Compound, Symmetry, System, Method, Remark, Average outward breathing displacement of the defect's nearest neighbours [Å], Maximum host-atom displacement Δr_max [Å]
Hf4NbN5, I4/m, "neutral N vacancy (next to 5 Hf and 1 Nb), 30-atom cell", r²SCAN, -, -0.015, 0.102
Sc2Ni3Si, "P6_3/mmc, hexagonal", "neutral Sc vacancy, simulation box of 36 atoms", r²SCAN, -, -0.052, 0.515
Pb5SSe2Te2, "C2/m, monoclinic", "neutral Se vacancy, simulation box of 30 atoms", r²SCAN, -, -0.139, 0.453
In2Ga4As5Sb, "C2, monoclinic", "neutral Ga vacancy (next to 3 As and 1 Sb), simulation box of 24 atoms", r²SCAN, -, -0.501, 2.124
Sc3RhPd2Ga3, "P-62m, hexagonal", "neutral Pd vacancy, simulation box of 27 atoms", r²SCAN, -, 0.026, 0.340
SnGe6Se3Te4, Cm, "neutral Ge vacancy (site 4 of 6), 42-atom cell", r2SCAN+rVV10, -, 0.258, 0.269
Mg5Ag4Cu, P4/mmm, "neutral Mg vacancy (site 3 of 3), 40-atom cell", r²SCAN, -, -0.033, 0.474
HPbOI, "C2/m, monoclinic", "neutral I vacancy, simulation box of 32 atoms", r2SCAN+rVV10, -, 0.075, 0.101
Co13Ni3, Amm2, "neutral Co-on-Ni antisite (next to 9 Co and 3 Ni), 32-atom cell", r²SCAN, -, 0.002, 0.015
HfSn3S3Se5, P3m1, "neutral Se-on-Sn antisite (site 3 of 3), 36-atom cell", rVV10, -, -0.008, 0.096
Pb3SnSSe3, "Amm2, orthorhombic", "neutral Se vacancy (next to 4 Pb and 2 Sn), simulation box of 32 atoms", r²SCAN, -, -0.102, 0.542
Al7P6As, "R3m, rhombohedral", "neutral Al vacancy (site 2 of 7), simulation box of 56 atoms", r²SCAN, -, 0.044, 0.302
MgAgSn, "F-43m, cubic", "neutral Mg-on-Ag antisite defect, simulation box of 24 atoms", r²SCAN, -, 0.099, 0.173
TlPS3, "Immm, orthorhombic", "neutral S vacancy (2-fold site), simulation box of 40 atoms", HSE, -, -0.090, 0.513
MgY2ScC, P4/mmm, "neutral Y vacancy, 30-atom cell", r²SCAN, -, 0.164, 0.173
CsMg4As3, "P4/mmm, tetragonal", "neutral As vacancy (8-fold site), simulation box of 32 atoms", r²SCAN, -, -0.057, 0.079
La5AgS8, "I-4, tetragonal", "neutral Ag-on-La antisite defect (site 2 of 2), simulation box of 28 atoms", r²SCAN, -, 0.101, 1.693
Ca5Al4, "C2/m, monoclinic", "neutral Ca vacancy (7-fold site), simulation box of 36 atoms", r²SCAN, -, 0.068, 0.173
ThFe2Si2, "I4/mmm, tetragonal", "neutral Fe-on-Th antisite defect, simulation box of 25 atoms", GGA-PBEsol, -, -0.019, 0.053
IrGeP, Pmn21, "neutral Ge vacancy, 24-atom cell", r²SCAN, -, 0.036, 0.323
V2Fe3Pt3, "Pmmm, orthorhombic", "neutral Pt-on-vanadium antisite defect, simulation box of 32 atoms", r²SCAN, doubtful, 0.027, 0.057
Sc3Ir2Cu, "Cmmm, orthorhombic", "neutral Ir vacancy, simulation box of 24 atoms", r²SCAN, -, -0.027, 0.096
Pd3CuZn, "Cmcm, orthorhombic", "neutral Pd vacancy (site 2 of 3), simulation box of 30 atoms", r²SCAN, -, -0.053, 0.126
YPt2Cu2, "I4/mmm, tetragonal", "neutral Pt vacancy, simulation box of 25 atoms", r²SCAN, -, -0.055, 0.106